PET-OMat-S (machine-learned potential) gives WHfO4 (space group Cmmm, #65) (at 8 GPa) (remark: doubtful: it relaxed to a cell whose proportions differ from the given one's by over 8%) a volume per atom of 12.1 Å³/atom. DFT (PBE) gives NbCr3C4 (space group Pmmm) a volume per atom of 9.4 Å³/atom.